Relaxed structures from a DFT study of these cases:
- N on O's site with added H near the interface of amorphous Al2O3 on ZnO(11-20)
- N on O's site near the interface of amorphous Al2O3 on ZnO(11-20)

They can include metastable forms and reference structures, such as a clean host or a free molecule. Learned potentials proposed many of the starting structures, and made any amorphous part.

A periodic cell (Al50HNO138Zn64, charge +2, net moment 2 μB), relaxed in r2SCAN:
254
Lattice="11.2082 0 0 0 10.4233 0 0 0 24.4161" pbc="T T T"
Zn 7.525 2.676 0.287
O 3.925 7.169 0.52
O 9.629 1.762 0.594
Zn 3.808 5.17 0.62
O 7.554 10.066 0.603
Zn 9.541 10.219 0.599
O 7.559 4.599 0.712
Zn 1.853 2.628 0.797
O 1.852 4.628 0.764
Zn 1.975 7.914 0.769
Zn 7.626 7.954 0.821
O 1.989 9.812 0.826
Zn 3.732 0.084 0.933
O 3.769 2.088 0.856
O 9.457 7.293 0.852
Zn 9.309 5.275 0.955
O 6.71 2.09 2.188
Zn 4.813 7.806 2.245
Zn 6.712 0.133 2.304
Zn 10.328 2.531 2.262
O 4.727 4.654 2.286
Zn 6.624 5.204 2.256
O 6.671 7.19 2.347
O 4.866 9.795 2.334
O 10.366 9.783 2.349
O 1.014 1.967 2.385
Zn 4.865 2.686 2.399
O 10.394 4.525 2.383
O 1.108 7.186 2.431
Zn 10.469 7.828 2.44
Zn 1.014 10.406 2.357
Zn 1.022 5.234 2.471
O 3.888 1.963 3.945
O 9.449 1.959 3.926
Zn 7.596 2.625 3.856
O 7.565 4.598 3.912
O 3.897 7.201 3.896
O 7.594 9.782 3.892
Zn 3.886 10.404 3.941
Zn 2.01 2.57 3.968
O 2.015 4.548 4.001
Zn 3.86 5.226 3.952
Zn 9.443 5.169 4
O 9.469 7.149 3.997
Zn 2.034 7.833 4.019
Zn 7.608 7.799 3.962
O 2.013 9.802 3.98
Zn 9.457 10.408 3.966
O 6.687 1.946 5.498
Zn 10.404 2.556 5.537
Zn 6.67 5.187 5.545
Zn 4.824 7.784 5.535
O 4.823 9.758 5.539
Zn 6.686 10.392 5.525
O 1.064 1.936 5.575
Zn 4.824 2.58 5.56
O 10.413 4.533 5.589
O 4.803 4.558 5.552
Zn 1.066 5.169 5.609
O 1.081 7.148 5.607
O 6.685 7.162 5.587
Zn 10.416 7.769 5.6
O 10.402 9.748 5.577
Zn 1.055 10.386 5.583
Zn 7.636 2.542 7.115
O 7.624 4.515 7.131
O 7.62 9.726 7.131
Zn 3.868 10.368 7.13
O 3.883 1.923 7.166
O 9.492 1.892 7.164
Zn 2.016 2.554 7.169
O 2.017 4.527 7.21
Zn 9.49 5.136 7.221
Zn 3.879 5.157 7.182
O 3.894 7.134 7.157
O 9.489 7.117 7.213
Zn 7.619 7.744 7.216
Zn 2.026 7.756 7.215
O 2.006 9.733 7.186
Zn 9.491 10.337 7.223
O 6.7 1.907 8.744
O 4.824 9.722 8.718
Zn 6.71 10.361 8.749
O 1.109 1.896 8.801
Zn 4.845 2.533 8.762
Zn 10.433 2.489 8.77
O 4.816 4.502 8.795
O 10.438 4.463 8.818
Zn 1.081 5.123 8.832
Zn 6.695 5.096 8.753
O 1.108 7.104 8.845
Zn 4.852 7.733 8.759
Zn 10.443 7.719 8.812
Zn 1.066 10.343 8.798
O 6.708 7.067 8.851
O 10.425 9.698 8.853
N 7.697 9.576 10.24
Zn 2.088 2.561 10.348
O 7.652 4.416 10.315
Zn 3.825 10.388 10.295
O 9.53 1.799 10.396
O 3.962 1.915 10.427
Zn 7.66 2.43 10.361
Zn 3.903 5.08 10.427
O 9.574 6.996 10.422
O 3.939 7.056 10.384
Zn 2.092 7.71 10.413
O 2.027 9.682 10.383
O 2.015 4.53 10.461
Zn 9.528 5.012 10.48
Zn 7.706 7.641 10.475
Zn 9.509 10.225 10.555
H 5.878 9.338 10.742
O 5.223 9.472 11.464
Zn 10.544 2.367 11.935
O 1.223 1.784 11.986
Zn 6.811 5.022 11.989
Zn 4.891 7.565 12.026
Zn 10.476 7.611 12.049
O 6.766 1.806 12.104
Zn 4.859 2.469 12.111
O 10.544 4.333 12.076
O 4.904 4.493 12.095
Zn 1.207 10.208 12.11
Zn 1.143 5.154 12.189
O 1.249 7.195 12.223
O 10.526 9.596 12.206
O 6.763 6.996 12.254
Zn 6.553 10.313 12.625
O 8.053 4.133 13.124
O 9.278 6.518 13.22
O 8.057 9.262 13.196
O 2.796 9.436 13.166
O 2.482 4.21 13.292
O 9.339 1.523 13.421
O 3.61 1.667 13.422
Al 2.062 2.501 13.411
Al 7.801 2.462 13.446
O 3.788 6.775 13.418
Al 2.344 7.782 13.548
Al 4.016 5.013 13.621
Al 7.883 7.535 13.571
Al 9.706 4.826 13.653
Al 9.618 9.954 13.899
Al 3.736 0.101 14.21
O 0.655 2.863 14.374
O 0.249 5.526 14.358
O 5.472 10.168 14.363
O 11.173 0.281 14.602
O 6.833 2.02 14.838
Al 10.443 1.966 14.846
O 9.985 8.371 14.828
O 4.907 4.174 14.873
O 9.556 3.686 15.071
Al 11.176 7.071 15.133
O 1.409 8.141 15.06
O 7.538 7.366 15.326
Al 6.801 0.309 15.42
Al 1.293 4.315 15.389
O 8.56 10.39 15.518
O 2.628 0.273 15.655
O 2.764 5.533 15.68
Al 1.019 9.842 15.714
Al 6.183 3.248 15.958
O 2.454 3.014 16.063
Al 3.791 4.137 16.311
O 6.87 4.894 16.256
O 4.973 7.744 16.323
Al 9.005 7.839 16.264
Al 6.328 6.573 16.422
O 10.159 1.818 16.604
O 10.321 6.689 16.626
Al 9.933 3.571 16.81
O 4.711 2.648 16.93
O 0.308 4.39 16.9
Al 3.188 1.563 16.96
Al 3.442 6.735 16.98
O 6.311 0.092 17.07
Al 9.464 0.202 17.102
O 11.149 9.761 17.205
O 7.312 2.781 17.355
O 4.541 5.371 17.489
O 1.733 6.815 17.723
O 8.747 8.827 17.685
Al 5.019 9.119 17.68
O 3.916 0.061 17.882
Al 7.418 4.624 17.934
Al 0.167 5.922 17.993
O 7.203 6.628 18.002
Al 7.016 1.298 18.236
O 9.183 4.47 18.17
O 3.886 7.875 18.426
O 2.13 1.581 18.478
O 8.666 0.762 18.622
O 2.785 4.152 18.907
Al 7.612 8.124 18.883
Al 11.113 9.043 18.869
Al 1.314 3.063 19.123
Al 4.5 4.532 19.081
O 10.685 7.321 19.127
Al 2.824 0.135 19.249
O 6.259 4.2 19.245
Al 2.36 7.643 19.159
O 6.156 9.129 19.156
O 1.637 9.236 19.325
O 10.848 2.408 19.358
O 0.39 4.771 19.425
Al 9.967 3.974 19.762
O 6.279 1.503 19.922
Al 9.678 1.28 20.095
O 10.387 9.969 20.19
O 8.64 2.8 20.337
Al 6.963 3.16 20.534
O 2.176 6.646 20.508
O 8.161 7.75 20.508
Al 5.734 10.282 20.467
Al 2.311 4.811 20.699
Al 9.803 6.975 20.651
O 3.927 10.309 20.682
O 4.182 4.747 20.821
O 1.743 3.049 20.896
O 9.474 5.249 20.929
O 6.874 4.409 21.821
O 11.027 7.659 21.779
O 6.65 9.669 21.849
O 1.375 0.169 22.035
O 10.128 1.186 21.979
Al 10.871 9.932 21.962
Al 5.279 5.101 22.134
Al 7.098 7.802 22.124
Al 1.635 1.974 22.225
O 5.451 6.862 22.151
Al 1.594 7.103 22.16
O 1.815 5.281 22.388
Al 3.131 10.121 22.356
Al 8.631 4.963 22.518
O 2.917 8.282 22.556
O 3.289 1.586 22.739
O 8.468 6.807 22.805
O 8.742 3.296 23.117
Al 10.105 2.272 23.38
Al 4.568 7.931 23.415
O 0.655 2.769 23.518
O 4.627 4.181 23.527
O 10.156 9.24 23.455
O 6.119 1.582 23.645
O 10.275 5.305 23.612
Al 10.209 7.383 23.564
O 4.508 9.819 23.585
Al 6.353 10.173 23.615
Al 4.548 2.405 23.683
Al 0.822 5.082 23.787
O 6.379 8.261 23.82
O 0.845 6.989 23.93

A periodic cell (Al50HNO138Zn64), relaxed in r2SCAN:
254
Lattice="11.2082 0 0 0 10.4233 0 0 0 24.4161" pbc="T T T"
Zn 7.52 2.712 0.257
O 3.932 7.17 0.518
O 9.66 1.74 0.595
Zn 3.816 5.172 0.629
O 7.555 10.068 0.589
Zn 9.545 10.209 0.599
O 7.534 4.631 0.687
O 3.771 2.092 0.849
Zn 1.854 2.63 0.793
O 1.856 4.632 0.764
Zn 1.985 7.928 0.782
Zn 7.626 7.952 0.83
O 1.982 9.83 0.791
Zn 3.727 0.086 0.935
O 9.46 7.294 0.851
Zn 9.289 5.265 0.953
O 6.71 2.1 2.17
Zn 6.623 5.219 2.248
Zn 6.715 0.146 2.295
Zn 10.331 2.533 2.256
O 4.717 4.66 2.292
Zn 4.814 7.818 2.262
O 4.865 9.807 2.326
O 10.371 9.78 2.345
Zn 1.017 10.412 2.343
O 1.022 1.975 2.382
Zn 4.871 2.696 2.398
O 10.394 4.53 2.373
O 1.113 7.191 2.431
O 6.668 7.214 2.353
Zn 10.469 7.827 2.445
Zn 1.019 5.24 2.477
Zn 7.596 2.633 3.841
O 3.888 1.974 3.937
O 9.452 1.968 3.917
O 7.567 4.604 3.907
O 3.893 7.212 3.901
O 7.598 9.795 3.874
Zn 3.883 10.414 3.942
Zn 2.013 2.58 3.97
O 2.009 4.558 4.004
Zn 3.857 5.237 3.961
Zn 9.439 5.175 3.999
O 9.47 7.154 3.998
Zn 2.031 7.845 4.029
Zn 7.606 7.813 3.97
O 2.01 9.812 3.967
Zn 9.46 10.414 3.962
O 6.686 1.958 5.477
Zn 10.403 2.564 5.533
Zn 6.672 5.191 5.545
O 4.822 9.765 5.528
Zn 6.686 10.401 5.516
O 1.065 1.948 5.57
Zn 4.827 2.589 5.559
O 10.412 4.542 5.585
O 4.8 4.567 5.555
Zn 1.063 5.181 5.617
O 1.079 7.158 5.612
O 6.683 7.164 5.582
Zn 4.824 7.793 5.55
Zn 10.412 7.782 5.607
O 10.405 9.758 5.566
Zn 1.057 10.394 5.581
Zn 7.629 2.536 7.107
O 7.624 4.513 7.128
O 7.617 9.733 7.099
Zn 3.886 10.374 7.138
O 3.885 1.933 7.158
O 9.493 1.9 7.151
Zn 2.024 2.564 7.165
O 2.017 4.538 7.213
Zn 9.484 5.145 7.221
Zn 3.884 5.166 7.194
O 3.894 7.14 7.167
O 9.486 7.123 7.214
Zn 2.029 7.771 7.223
Zn 7.612 7.763 7.216
O 2.017 9.744 7.171
Zn 9.478 10.341 7.221
O 6.698 1.906 8.723
O 4.806 9.732 8.729
O 1.116 1.911 8.791
Zn 4.851 2.523 8.767
Zn 10.438 2.5 8.756
O 4.811 4.498 8.803
O 10.44 4.475 8.813
Zn 1.083 5.136 8.838
Zn 6.691 5.102 8.752
O 6.697 7.063 8.829
Zn 10.443 7.735 8.816
Zn 4.848 7.752 8.785
O 10.45 9.706 8.818
Zn 6.753 10.321 8.794
Zn 1.075 10.354 8.784
O 1.112 7.112 8.85
Zn 7.664 2.44 10.327
Zn 2.079 2.572 10.347
O 7.649 4.429 10.317
Zn 3.795 10.399 10.308
O 9.541 1.827 10.374
O 3.945 1.93 10.425
Zn 3.909 5.086 10.439
O 9.571 6.998 10.419
O 3.938 7.058 10.41
Zn 2.095 7.719 10.424
Zn 7.724 7.756 10.392
O 1.993 9.688 10.387
N 7.623 9.671 10.379
O 2.009 4.541 10.472
Zn 9.519 5.024 10.474
Zn 9.464 10.222 10.492
H 5.712 9.338 10.779
O 5.102 9.504 11.533
Zn 10.521 2.373 11.929
O 1.202 1.794 11.981
Zn 6.805 5.044 11.986
Zn 10.443 7.629 12.049
O 6.775 1.869 12.074
Zn 4.864 2.424 12.121
O 10.526 4.345 12.088
O 4.898 4.475 12.098
Zn 4.886 7.619 12.076
Zn 1.165 10.208 12.11
Zn 6.95 10.294 12.102
Zn 1.131 5.161 12.195
O 1.225 7.195 12.229
O 10.493 9.599 12.232
O 6.732 6.995 12.3
O 8.033 4.153 13.156
O 2.723 9.447 13.187
O 2.467 4.212 13.315
O 9.27 6.543 13.258
O 8.019 9.275 13.347
O 9.327 1.543 13.426
O 3.588 1.664 13.424
Al 2.049 2.498 13.402
Al 7.777 2.471 13.441
O 3.76 6.767 13.426
Al 2.323 7.783 13.549
Al 4.017 5.005 13.609
Al 7.844 7.538 13.594
Al 9.685 4.839 13.66
Al 9.614 9.944 13.931
Al 3.731 0.087 14.206
O 0.654 2.858 14.385
O 0.25 5.524 14.369
O 5.386 10.103 14.464
O 11.163 0.289 14.612
O 6.822 1.991 14.827
Al 10.432 1.971 14.847
O 4.902 4.169 14.874
O 10.015 8.382 14.877
O 9.56 3.7 15.083
Al 11.182 7.062 15.147
O 1.417 8.126 15.087
Al 6.785 0.238 15.345
Al 1.303 4.312 15.384
O 7.557 7.342 15.364
O 8.576 10.408 15.551
O 2.602 0.28 15.665
O 2.766 5.529 15.699
Al 1.013 9.838 15.708
Al 6.181 3.212 15.951
O 2.455 3.015 16.077
Al 3.796 4.133 16.311
O 6.861 4.865 16.265
O 4.987 7.706 16.331
Al 9.021 7.835 16.282
Al 6.341 6.547 16.437
O 10.179 1.831 16.615
O 10.329 6.673 16.644
Al 9.951 3.579 16.809
Al 3.186 1.553 16.947
O 4.71 2.643 16.937
O 0.325 4.387 16.909
O 6.341 0.054 17.049
Al 3.451 6.729 16.98
Al 9.481 0.215 17.103
O 11.152 9.763 17.216
O 7.31 2.757 17.355
O 4.537 5.359 17.507
Al 5.04 9.126 17.639
O 1.741 6.802 17.735
O 8.765 8.801 17.714
O 3.934 0.065 17.876
Al 7.417 4.585 17.936
Al 0.179 5.912 18.002
O 7.201 6.593 18.025
Al 7.024 1.261 18.213
O 9.185 4.452 18.175
O 3.882 7.896 18.41
O 2.137 1.569 18.482
O 8.678 0.75 18.624
O 2.784 4.138 18.92
Al 7.61 8.099 18.885
Al 11.105 9.03 18.867
Al 1.319 3.047 19.128
Al 4.501 4.508 19.084
O 10.694 7.306 19.14
O 6.157 9.11 19.148
Al 2.835 0.119 19.236
Al 2.368 7.642 19.158
O 6.257 4.171 19.25
O 1.635 9.229 19.325
O 10.858 2.394 19.371
O 0.393 4.757 19.435
Al 9.967 3.958 19.766
O 6.288 1.477 19.91
Al 9.681 1.268 20.099
O 10.388 9.954 20.195
O 8.643 2.783 20.328
Al 6.969 3.133 20.535
O 2.19 6.641 20.506
O 8.163 7.74 20.511
Al 5.737 10.262 20.454
Al 2.312 4.802 20.699
Al 9.803 6.962 20.66
O 3.932 10.296 20.676
O 4.185 4.738 20.823
O 1.748 3.038 20.903
O 9.474 5.237 20.929
O 6.875 4.383 21.821
O 11.036 7.649 21.778
O 6.653 9.659 21.842
O 1.383 0.155 22.032
O 10.139 1.172 21.979
Al 10.877 9.921 21.964
Al 5.288 5.087 22.134
Al 7.105 7.791 22.126
Al 1.638 1.959 22.227
O 5.46 6.848 22.151
Al 1.603 7.101 22.158
O 1.815 5.278 22.386
Al 3.14 10.112 22.355
Al 8.643 4.945 22.528
O 2.933 8.274 22.545
O 3.297 1.576 22.73
O 8.477 6.797 22.796
O 8.78 3.298 23.117
Al 10.112 2.262 23.382
Al 4.578 7.926 23.416
O 10.155 9.227 23.449
O 0.667 2.75 23.519
O 4.622 4.177 23.524
O 6.119 1.581 23.62
O 10.291 5.326 23.614
Al 10.215 7.37 23.569
O 4.516 9.813 23.581
Al 6.358 10.171 23.608
Al 4.549 2.4 23.678
Al 0.832 5.104 23.796
O 6.389 8.254 23.813
O 0.866 7.001 23.927

A periodic cell (Al50HNO138Zn64), relaxed in r2SCAN:
254
Lattice="11.2082 0 0 0 10.4233 0 0 0 24.4161" pbc="T T T"
Zn 7.501 2.728 0.256
O 3.923 7.184 0.516
O 9.677 1.752 0.596
Zn 3.811 5.185 0.618
O 7.548 10.077 0.588
Zn 9.542 10.221 0.596
O 7.527 4.638 0.701
O 3.767 2.104 0.848
Zn 1.849 2.643 0.801
O 1.851 4.641 0.76
O 9.455 7.301 0.847
Zn 1.97 7.934 0.775
Zn 7.62 7.956 0.818
O 1.975 9.836 0.81
Zn 3.721 0.096 0.931
Zn 9.286 5.269 0.944
O 6.709 2.11 2.183
Zn 6.714 0.153 2.298
Zn 10.331 2.545 2.264
O 4.711 4.675 2.287
Zn 6.618 5.236 2.256
Zn 4.807 7.833 2.256
O 4.86 9.823 2.332
Zn 1.013 0.001 2.357
O 1.024 1.99 2.397
Zn 4.867 2.709 2.396
O 10.39 4.543 2.375
O 1.107 7.204 2.437
O 6.664 7.233 2.356
Zn 10.462 7.838 2.44
O 10.364 9.793 2.352
Zn 1.018 5.253 2.472
Zn 7.599 2.649 3.849
O 3.89 1.991 3.943
O 9.458 1.988 3.936
O 7.567 4.621 3.913
O 3.892 7.231 3.904
O 7.593 9.816 3.895
Zn 3.885 0.007 3.95
Zn 9.458 0.01 3.969
Zn 2.012 2.595 3.989
O 2.006 4.575 4.008
Zn 9.441 5.192 4.001
Zn 3.854 5.255 3.956
O 9.469 7.173 4.006
Zn 7.605 7.832 3.968
Zn 2.027 7.861 4.033
O 2.009 9.831 3.986
O 6.699 1.977 5.5
Zn 6.676 5.217 5.546
O 4.825 9.791 5.549
Zn 6.695 10.418 5.543
O 1.075 1.971 5.605
Zn 4.835 2.609 5.559
Zn 10.413 2.589 5.553
O 4.805 4.589 5.551
O 10.413 4.567 5.592
Zn 1.068 5.198 5.627
O 1.08 7.178 5.626
O 6.685 7.194 5.593
Zn 4.821 7.817 5.55
Zn 10.414 7.801 5.613
O 10.398 9.781 5.583
Zn 1.054 10.417 5.596
Zn 7.653 2.57 7.116
O 7.638 4.544 7.127
Zn 3.858 10.4 7.144
O 9.517 1.933 7.191
O 3.898 1.955 7.16
Zn 2.028 2.579 7.218
O 2.021 4.555 7.224
Zn 3.881 5.193 7.181
Zn 9.501 5.176 7.234
O 3.894 7.168 7.171
O 9.491 7.159 7.232
Zn 2.024 7.787 7.244
Zn 7.615 7.787 7.221
O 2.001 9.762 7.193
O 7.615 9.772 7.164
Zn 9.498 10.379 7.236
Zn 6.702 5.128 8.745
O 4.785 9.737 8.741
Zn 6.603 0.004 8.783
O 6.722 1.964 8.753
Zn 10.481 2.522 8.8
Zn 4.849 2.579 8.763
O 4.819 4.548 8.793
O 10.455 4.498 8.82
O 6.705 7.094 8.844
Zn 4.854 7.762 8.79
Zn 10.462 7.753 8.839
Zn 1.094 10.376 8.829
O 1.152 1.934 8.865
Zn 1.107 5.136 8.871
O 1.122 7.12 8.875
O 10.445 9.737 8.863
H 8.292 9.381 9.346
N 7.785 9.609 10.207
Zn 7.744 2.498 10.34
O 7.67 4.477 10.311
O 3.981 1.921 10.386
Zn 3.906 5.139 10.425
O 9.559 7.025 10.425
O 3.949 7.118 10.422
O 2.031 9.705 10.406
Zn 3.879 10.362 10.367
O 9.618 1.866 10.454
Zn 2.112 2.537 10.489
O 2.038 4.528 10.491
Zn 9.553 5.044 10.491
Zn 7.657 7.629 10.507
Zn 2.077 7.74 10.47
Zn 9.634 10.31 10.649
O 4.976 9.732 11.889
Zn 6.884 10.186 11.94
O 6.814 1.793 11.998
Zn 10.669 2.379 12.035
Zn 4.905 2.466 12.044
Zn 6.813 5.051 11.994
O 10.534 4.346 12.087
O 4.911 4.488 12.055
Zn 10.459 7.586 12.074
Zn 4.872 7.739 12.053
O 1.331 1.772 12.154
Zn 1.164 5.088 12.23
O 1.224 7.145 12.242
O 10.558 9.57 12.243
Zn 1.223 10.226 12.168
O 6.712 7.03 12.255
O 8.016 4.095 13.119
O 9.209 6.492 13.202
O 8.075 9.248 13.159
O 2.71 9.387 13.19
O 9.315 1.516 13.413
O 3.76 1.593 13.372
Al 7.76 2.409 13.399
O 2.485 4.159 13.376
O 3.765 6.761 13.395
Al 4.196 10.308 13.481
Al 4.026 5.004 13.56
Al 7.844 7.551 13.582
Al 2.305 7.745 13.583
Al 9.655 4.811 13.65
Al 2.204 2.388 13.771
Al 9.59 9.927 13.914
O 0.576 2.866 14.356
O 0.21 5.538 14.356
O 5.535 9.937 14.473
O 11.095 0.255 14.623
Al 10.395 1.942 14.85
O 6.784 1.985 14.798
O 4.923 4.219 14.842
O 9.928 8.324 14.84
O 9.521 3.703 15.089
O 1.365 8.119 15.086
Al 11.146 7.066 15.155
Al 1.273 4.339 15.31
O 7.505 7.324 15.332
Al 6.783 0.254 15.376
O 8.547 10.377 15.511
O 2.421 0.372 15.717
O 2.724 5.544 15.718
Al 0.988 9.854 15.721
O 2.522 2.982 15.761
Al 6.166 3.215 15.932
Al 3.786 4.154 16.246
O 6.866 4.856 16.249
O 4.957 7.708 16.327
Al 8.962 7.787 16.279
Al 6.288 6.522 16.426
O 10.13 1.814 16.614
O 10.296 6.647 16.644
Al 9.961 3.569 16.797
Al 3.166 1.507 16.854
O 4.658 2.682 16.918
O 0.359 4.355 16.893
Al 3.427 6.743 16.983
O 6.329 0.077 17.065
Al 9.441 0.18 17.089
O 11.086 9.731 17.216
O 7.279 2.748 17.344
O 4.545 5.373 17.464
Al 5.017 9.129 17.616
O 1.716 6.827 17.738
O 8.696 8.793 17.68
O 3.928 0.071 17.854
Al 7.416 4.575 17.914
Al 0.172 5.914 17.992
O 7.19 6.583 18
Al 7.014 1.266 18.225
O 9.184 4.438 18.158
O 2.143 1.619 18.428
O 3.869 7.898 18.413
O 8.664 0.738 18.624
O 2.765 4.173 18.874
Al 7.573 8.089 18.873
Al 11.094 9.041 18.872
Al 4.493 4.504 19.038
Al 1.311 3.065 19.103
O 10.673 7.317 19.134
O 6.129 9.107 19.141
Al 2.821 0.16 19.196
O 6.25 4.175 19.231
Al 2.352 7.67 19.156
O 1.623 9.263 19.315
O 10.853 2.398 19.371
O 0.377 4.766 19.422
Al 9.955 3.96 19.756
O 6.273 1.484 19.913
Al 9.669 1.271 20.088
O 10.375 9.959 20.206
O 8.629 2.786 20.318
Al 5.712 10.265 20.441
Al 6.954 3.141 20.522
O 2.17 6.661 20.499
O 8.137 7.736 20.5
Al 2.307 4.823 20.673
Al 9.785 6.967 20.65
O 3.906 10.321 20.658
O 4.177 4.746 20.785
O 1.757 3.053 20.876
O 9.457 5.239 20.919
O 6.858 4.391 21.809
O 11.016 7.635 21.779
O 6.629 9.665 21.834
O 1.367 0.181 22.04
O 10.127 1.193 21.981
Al 10.865 9.948 21.969
Al 5.267 5.096 22.108
O 5.44 6.857 22.146
Al 7.087 7.797 22.117
Al 1.633 1.989 22.214
Al 1.589 7.105 22.155
Al 3.125 10.129 22.339
O 1.814 5.283 22.372
Al 8.625 4.952 22.516
O 2.915 8.29 22.54
O 3.286 1.595 22.726
O 8.458 6.801 22.793
O 8.759 3.309 23.123
Al 10.103 2.285 23.381
Al 4.562 7.939 23.409
O 10.153 9.234 23.449
O 0.66 2.8 23.504
O 4.608 4.189 23.508
O 6.109 1.591 23.627
O 10.281 5.33 23.604
Al 10.211 7.371 23.56
O 4.501 9.827 23.575
Al 6.347 10.18 23.603
Al 4.539 2.413 23.674
Al 0.825 5.082 23.777
O 6.374 8.265 23.809
O 0.86 6.996 23.924
